DFT results

Sn4Zn2S3Se3 (C2/m), at 6 GPa by LAK => electronic DOS in a window of about ±0.4 eV centered on the Fermi energy 0.112 states/eV per atom